Calculated properties

Compound & Case & Theory & Remark & Lower limit of log10(uptake rate on oxidized Mo / uptake rate on SiO2) at 150 °C & Lower limit of log10(uptake rate on oxidized Mo / uptake rate on SiO2) at 250 °C & Lower limit of log10(uptake rate on oxidized Mo / uptake rate on SiO2) at 350 °C & Upper limit of the common logarithm of the ratio of the uptake rate on oxidized molybdenum to that on SiO2 at 150 °C & Upper limit of the common logarithm of the ratio of the uptake rate on oxidized molybdenum to that on SiO2 at 250 °C & Upper limit of the common logarithm of the ratio of the uptake rate on oxidized molybdenum to that on SiO2 at 350 °C \\
\hline
amorphous MoO3 slab model of molybdenum native oxide with 4.1 OH/nm² compared to an amorphous SiO2 slab with 4.1 OH/nm² & initial uptake of RuO4 with no inhibitor, under 10 Pa of precursor & transition-state theory on HSE06-D3(BJ)//r2SCAN+rVV10 (no better than guessing on published processes) & r2SCAN+rVV10 missed its lab check on sticking probabilities; first steps on ideal surfaces, not a film's selectivity; one patch of a glass that a learned potential made; the limits are for a further step that takes 1 s or no time; the slab has a lower form; this approach missed its lab check on selectivity; uptake on oxidised Mo is rough & -10.1 & -10.4 & -10.5 & 13.3 & 13.4 & 13.4 \\